Calculated properties

Formula & Space group & Method & Remark & Formation energy [eV per atom] \\
\hline
In4Se3S & Pm & GGA-PBEsol & - & -0.48 \\
Li2BaMgP2O8 & P-3 & r²SCAN & doubtful: it includes the strain energy of another functional's geometry & -2.90 \\